{"formula": "bare α-Al2O3(0001)", "case": "surface Al atom (bonded to 3 O, and to Cl of the adsorbate; 0.6 Å above the adsorbate-free surface's top heavy atom; one of 3 alike) beside reacted PCl3 (split into P (on O) and 3 × Cl (on Al)), coverage 0.73 per nm²", "xc": "PBEsol ΔSCF on r²SCAN+rVV10 geometries", "remark": "its lab check passed, but had no case like this; other products may be lower", "Al 2p3/2 chemical shift referenced to the substrate's own Al 2p3/2 line [eV]": 0.18}